When a near-interface O vacancy in SiO<sub>2</sub>/4H-SiC(1-100) (4.6 Å deep in the a-SiO<sub>2</sub> layer measured from interface 2, bonded to 2 Si) is calculated with TASK (remark: one site in one model; one charge is only metastable; the same calculation in HSE06 missed its lab check), the defect level (0/-1) above E<sub>V</sub> of 4H-SiC is 3.40 eV and the defect level (-1/-2) above E<sub>V</sub> of 4H-SiC is 3.85 eV.